Computed values

1. Mg8V5O16 (Cm): r2SCAN+U with independent particles and r2SCAN+U's gap polarization anisotropy of the absorption onset 1.26 eV, ion-clamped dielectric constant within the independent-particle approximation (IPA) 5.70, α(589 nm) 1.92 per μm, theoretical maximum solar cell efficiency for a film 30 nm thick 1.1 %
2. Cu2ZnSnTe3Se (Cm): r2SCAN+rVV10 κ-weighted median phonon MFP (r2SCAN, BTE, 300 K) 139.2 nm, relative weight of four-phonon processes in the scattering of heat-conducting phonons at 300 K from r2SCAN with van der Waals interactions 15 %
3. Ni5Ru2 (C2/c), (51-1) surface: DFT-r2SCAN work function Φ 4.9 eV
4. α-Al2O3 (R-3c): r2SCAN, from the elastic constants longitudinal elastic wave velocity of the polycrystalline aggregate 10.93 km s⁻¹, vt (polycrystal) 6.43 km s⁻¹, θD from the elastic constants Cij 1038 K [experiment: longitudinal speed of sound = 11.1 km/s (sapphire, single crystal), transverse speed of sound = 6.24 km/s (sapphire, single crystal, average over crystal directions), Debye temperature = 1029 K (corundum, polycrystal, 298 K, from elastic constants)]
5. Ge2As2Se5 (P-3m1), scheme: MBD-FI, parts: layers: the tool for HSE06 with many-body dispersion HSE06 exfoliation energy without dispersion correction -5.0 meV/Å²
6. Mn5Co2 (R-3m): DFT-r2SCAN volume per atom 13 Å³ per atom
7. MgCrFe2B4 (Pmmm): DFT-PBEsol shear modulus G 134 GPa, E-modulus 326 GPa
8. Hg2CdS3(13-3) surface (Cc): DFT-r2SCAN surface energy γ 0.3 J m-2
9. ZrGe2(010) surface (Cmcm): DFT-r2SCAN work function Φ 4.2 eV
10. KMn6O12 (I4/m): HSE06, on the structure from r2SCAN+U, of the electrons alone, at long wavelengths n 2.466, optical birefringence 0.409
11. 2H-MoTe2 (P63/mmc): r2SCAN+rVV10 with the gap of HSE06, with independent particles film extinction coefficient at 193 nm 2.01, real part of the film's complex refractive index at 193 nm 1.30
12. Ca2ScNi7P3 (I-4m2): DFT-r2SCAN ρ 5.67 g/cm³, decomposition energy (negative if stable) 40 meV atom⁻¹, cohesive energy 4.65 eV atom⁻¹, density of states at the Fermi level 0.49 per eV per atom
13. BaMg2Al2N4 (Cm): r2SCANh calculated Eg^dir 3.56 eV, calculated Eg (with SOC) 3.33 eV, ρ 4.28 g/cm³, decomposition energy (negative if stable) 6 meV atom⁻¹
14. Ti4Fe (I4/m): DFT-r2SCAN calculated bandgap 0.0 eV
15. CaNiF6 (R-3): GW (G0W0 from r2SCAN) calculated bandgap 5.4 eV
16. schiavinatoite (NbBO4), temperature: 300: Boltzmann equation in the hybrid HSE06 mean phonon thermal conductivity at 300 K from Boltzmann transport with the HSE06 hybrid functional 40.62 W m-1 K-1, lattice contribution to the thermal conductivity at 300 K, minimized over direction (Boltzmann equation, HSE06 hybrid functional) 36.07 W m-1 K-1, ratio of largest to smallest principal lattice thermal conductivity at 300 K from the phonon Boltzmann equation at the HSE06 level 1.38, average phonon linewidth-to-frequency ratio at 300 K from the Boltzmann transport equation with HSE06 0.62 %, off-diagonal share of the lattice thermal conductivity at 300 K in an HSE06 BTE calculation 1.26 %
17. perovskite ScRhO3: DFT-r2SCAN high-frequency dielectric constant ε∞ (r2SCAN) 8.33
18. CaRuO4 (P-1): Meep, on r2SCAN with the gap of HSE06 ER of the wire-grid polarizer (WGP) at 248 nm 17.4 dB, WGP transmittance at 248 nm 55 %
19. AuS (C2/m): optB86b-vdW heat of formation -0.1 eV atom⁻¹
20. Tb2Ni2Zn(011) surface (Immm), no spin: DFT-r2SCAN surface energy γ 1.3 J m-2
21. Hf2TiO6 (P4_2/mnm): Boltzmann equation in r2SCAN ratio of coherence conductivity κc to total lattice thermal conductivity κL at 300 K (BTE with the r2SCAN functional) 7.65 %, lattice thermal conductivity anisotropy ratio κ_max/κ_min at 300 K (BTE, r2SCAN) 1.18, r2SCAN BTE phonon thermal conductivity κph in the direction of poorest heat conduction at 300 K 7.02 W m-1 K-1, mean relative phonon linewidth at 300 K (BTE, r2SCAN) 3.17 %, r²SCAN-calculated mean κph at 300 K 7.43 W m-1 K-1
22. La3Ga3Al2SnO14 (P321): DD-RSH-CAM with spin-orbit coupling calculated DD-RSH-CAM minimum direct gap minus fundamental gap 0.18 eV
23. PrZnSbO (P4/nmm): r2SCAN+rVV10 phononic thermal conductivity κph parallel to the crystallographic a axis at 300 K from the BTE at the r2SCAN level 4.73 W m-1 K-1, b-axis κl at T = 300 K obtained by solving the BTE with the r²SCAN functional 4.73 W m-1 K-1, lattice thermal conductivity along the c axis at 300 K (BTE, r2SCAN) 2.14 W m-1 K-1, κ-weighted median phonon MFP (r2SCAN, BTE, 300 K) 13.9 nm, isotopically pure average lattice thermal conductivity at 300 K (r2SCAN, BTE) 3.88 W m-1 K-1, Γ_4ph/Γ_total of heat-carrying phonons at 300 K (r2SCAN, BTE) 12.4 %
24. ZnIn2SnP4 (I-4): DFT-HSE06 calculated bandgap 1.5 eV